Compound & Symmetry & Case & Functional & Remark & Result \\
\hline
HfZr$_2$PdNi$_3$Sb$_4$ & Pm & -1.6% (001) biaxial strain & r2SCAN & - & longest Hf bond length in the first coordination shell 3.348 Å; out-of-plane strain ε$_⊥$ for the (001) orientation 1.459 % \\
HfRh$_5$ & Cmmm & -1.5% (100) biaxial strain & r2SCAN & - & longest Hf bond length in the first coordination shell 2.758 Å; out-of-plane strain ε$_⊥$ for the (100) orientation 1.559 % \\
Sc$_3$HfCo$_4$ & Pmmm & +1.5% (001) biaxial strain & PBEsol & - & longest Hf bond length in the first coordination shell 2.713 Å; out-of-plane strain ε$_⊥$ for the (001) orientation -1.285 % \\
Hf$_2$TiSiO$_8$ & P2/m & P = 3 GPa & r2SCAN & - & longest Hf bond length in the first coordination shell 2.095 Å; relative volume variation -1.174 % \\
HfZrMo$_4$O$_{16}$ & C2 & +1% (001) biaxial strain & r2SCAN & - & longest Hf bond length in the first coordination shell 2.316 Å; out-of-plane strain ε$_⊥$ for the (001) orientation -0.724 % \\
HfTi$_2$Ga$_4$ & Immm & P = 4 GPa & r2SCAN & - & longest Hf bond length in the first coordination shell 3.137 Å; relative volume variation -2.974 % \\
HfTi3O8 & Cm & -2% biaxial strain in the (100) plane & r2SCAN & - & longest Hf bond length in the first coordination shell 2.159 Å; out-of-plane strain ε$_⊥$ for the (100) orientation 2.997 % \\
hafnium sesquioxide & C2/m & -1.5% strain applied along the [010] axis & r2SCAN & - & longest Hf bond length in the first coordination shell 2.233 Å; mean transverse normal strain 0.541 % \\
HfNb$_3$In$_2$ & P1 & - & r2SCAN & - & longest Hf bond length in the first coordination shell 3.618 Å \\
Hf$_2$CoSi$_2$ & C2/m & +1.5% (001) biaxial strain & r2SCAN & - & longest Hf bond length in the first coordination shell 3.429 Å; out-of-plane strain ε$_⊥$ for the (001) orientation -0.884 % \\
ZrSi2-type hafnium digermanide & - & +1.5% strain applied along the [100] axis & r2SCAN & - & longest Hf bond length in the first coordination shell 3.135 Å; mean transverse normal strain -0.438 % \\
hafnium dioxide & Pca2$_1$ & - & HSE06 & - & longest Hf bond length in the first coordination shell 2.252 Å \\
HfPtGe & Pnma & +0.5% (010) biaxial strain & r2SCAN & - & longest Hf bond length in the first coordination shell 3.492 Å; out-of-plane strain ε$_⊥$ for the (010) orientation -0.494 % \\
HfTiMo2O10 & P-1 & - & r2SCAN & - & longest Hf bond length in the first coordination shell 2.129 Å \\
ScAgHfS$_4$ & Imma & - & HSE06 & - & longest Hf bond length in the first coordination shell 2.556 Å \\
HfCuPb & Pnma & +1% biaxial strain in the (100) plane & r2SCAN & - & longest Hf bond length in the first coordination shell 3.408 Å; out-of-plane strain ε$_⊥$ for the (100) orientation -0.854 % \\
HfSn$_2$ & Cmcm & - & r2SCAN & - & longest Hf bond length in the first coordination shell 3.368 Å \\
hafnium triselenide & Cmcm & - & HSE06+D3 & - & longest Hf bond length in the first coordination shell 2.853 Å \\
HfSTe & Aem2 & - & r²SCAN+D3(BJ) & - & longest Hf bond length in the first coordination shell 2.538 Å \\
Hf$_2$NbAl & Cmcm & -2% strain applied along the [001] axis & r2SCAN & - & longest Hf bond length in the first coordination shell 3.338 Å; mean transverse normal strain 0.624 % \\
HfCaNa2Te4 & P2/m, No. 10 & +2% biaxial strain in the (010) plane & HSE06 & - & longest Hf bond length in the first coordination shell 2.951 Å; out-of-plane strain ε$_⊥$ for the (010) orientation -0.920 % \\
Hf2S3Te & C2/m & -2% uniaxial strain along [010] & r²SCAN+D3(BJ) & - & longest Hf bond length in the first coordination shell 2.539 Å; mean transverse normal strain 0.403 % \\
Hf$_3$Co$_6$B$_3$Si$_2$Ge & Fmm2 & - & r2SCAN & - & longest Hf bond length in the first coordination shell 3.066 Å \\
Ru$_2$Hf$_2$C$_3$ & C2/m & +0.75% strain applied along the [001] axis & r2SCAN & - & longest Hf bond length in the first coordination shell 2.310 Å; mean transverse normal strain -0.205 % \\
Ca2HfNb3Ir4 & C222 & at 2 GPa & r2SCAN & - & longest Hf bond length in the first coordination shell 2.637 Å; relative volume variation -1.264 % \\
HfCoSi & Pnma & -1.2% (001) biaxial strain & r2SCAN & - & longest Hf bond length in the first coordination shell 3.330 Å; out-of-plane strain ε$_⊥$ for the (001) orientation 1.080 % \\
HfNi2Ru4Zn & Amm2 & -2.25% biaxial strain in the (001) plane & r2SCAN & - & longest Hf bond length in the first coordination shell 2.742 Å; out-of-plane strain ε$_⊥$ for the (001) orientation 2.811 % \\
HfTi$_4$N & C2/c & +2.4% (010) biaxial strain & r2SCAN & - & longest Hf bond length in the first coordination shell 3.200 Å; out-of-plane strain ε$_⊥$ for the (010) orientation -2.100 % \\
Hf$_3$TiTa$_4$Si$_4$ & Amm2 & -1% strain applied along the [010] axis & r2SCAN & - & longest Hf bond length in the first coordination shell 2.767 Å; mean transverse normal strain 0.138 % \\
Hf$_2$Zr$_3$Se$_4$Te$_6$ & Cm & -4.5% strain applied along the [100] axis & r²SCAN+D3(BJ) & - & longest Hf bond length in the first coordination shell 2.898 Å; mean transverse normal strain 1.507 % \\
HfNbTaTiC4 & P-1 & -2.4% biaxial strain in the (100) plane & r2SCAN & - & longest Hf bond length in the first coordination shell 2.256 Å; out-of-plane strain ε$_⊥$ for the (100) orientation 1.368 % \\
Hf$_2$NbVO$_8$F$_2$ & Cm & P = 2 GPa & r2SCAN & doubtful: a label or description may not fit the structure that was computed & longest Hf bond length in the first coordination shell 2.293 Å \\